{"compound": "near-interfacial V_O defect with one S atom added, a-SiO2 on a-InGaZnO4", "system": "d_int = 0.7 Å (in a-InGaZnO4, from interface #2)", "method": "r2SCAN", "remark": "one site in one model; not checked against measurements", "dissociation energy for release of a free S atom, defect charge q = +1 in both initial and final states [eV]": 4.34, "dissociation energy for release of a free S atom, defect charge q = 0 in both initial and final states [eV]": 4.78}
{"compound": "Ga dangling bond (backed by three N) after S addition, near the interface of SiO2 on the polar faces of GaN", "system": "in the GaN, 0.7 Å away from interface 1 with SiO2, gallium face (0001)", "method": "HSE06", "remark": "one site in one model; the site was built around H, so may be tight; a lower structure may be missing; the passivant also bonds to other atoms; not checked against measurements", "dissociation energy for release of a free S atom, defect charge q = +1 in both initial and final states [eV]": 2.67, "dissociation energy for release of a free S atom, defect charge q = 0 in both initial and final states [eV]": 3.46, "dissociation energy for release of a free S atom, defect charge q = -1 in both initial and final states [eV]": 5.57, "binding energy relative to an isolated S atom (positive if bound) with the Fermi level at the valence band maximum of GaN [eV]": 2.67, "binding energy relative to an isolated S atom with the Fermi level at midgap of GaN (positive = bound) [eV]": 2.67, "sulfur binding energy referenced to the isolated atom in the n-type limit (Fermi energy at the CBM of GaN, positive if favorable) [eV]": 5.02}